DFT results

B3LYP-D4/C-PCM with no outer waters predicts that aqueous [Ge(HO2)3(OH)3]²⁻ (octahedral, singlet, ligand bound by 3 O, protonated at O ×3; ligand, in any protonation state: peroxide) has an O–H bond length for the most positively charged H of 0.969 angstrom, a zero-point vibrational energy of 241.7 kJ/mol and a coordination number of Ge of 6.